Computed values

DD-PBE0 on HSE06 geometries predicts that Al on Zr's site next to Y on Zr's site in HfZrO4 (Pc) (polar orthorhombic phase, Hf and Zr in alternate (001) planes, charge -1, spin 1/2, about C1 symmetry, nucleus: Zr with 7 O at 2.06 to 2.25 Å, 3.6 Å from the atom with the most spin) (remark: this charge is never the stable one) has a quadrupole coupling eQVzz/h of ⁹¹Zr of -16.5 MHz and a net spin on the atom (in its Voronoi cell) of -0.001 electrons.